Simulation summary

- rhombohedral BaK2Mo2O8 (R-3m, No. 166), -1% strain applied along the [1-100] axis: r2SCAN0 computed Eg (direct) 7.202 eV
- Ba2Mg2SeS3 (Pmm2), -1% uniaxial strain along [001]: DFT (PBEsol) (remark: without LO-TO splitting) maximum zone-center phonon frequency (no LO-TO splitting) 340 cm-1
- CsCl-type InPd: r2SCAN meta-GGA volume per atom 17.4 Å^3/atom
- CsKH2Br4 (I422): DFT-LDA (remark: without LO-TO splitting) maximum zone-center phonon frequency (no LO-TO splitting) 1166 cm-1